Simulation summary

Formula & Space group & Theory & Calculated band gap [eV] \\
\hline
orthorhombic YbBeCl₄ & No. 52 & DD-r²SCANH with spin-orbit coupling & 5.39 \\